- Sn2Ag3Au3 (Pmm2, no. 25), uniaxial [010] strain of +1.6%: GGA-PBEsol V/N 19.0 Å^3/atom